| Compound | System | Theory | Rise of the Ga (at 128.36 fs) [Å] | Rise of the Ga (at 154.63 fs) [Å] | Rise of the Ga (at 188.46 fs) [Å] |
|---|---|---|---|---|---|
| bare GaAs(110) | recoil ejection of Ga from the surface, kick 25° from the outward normal at a random open azimuth to the Ga atom, which has 3 Ga-As bonds to the surface and lies 0.66 Å below the highest atom, 1.35 nm² cell at 0 K, one trajectory after a recoil of 6.752 eV | r2SCAN molecular dynamics | 3.56 | 4.04 | 4.57 |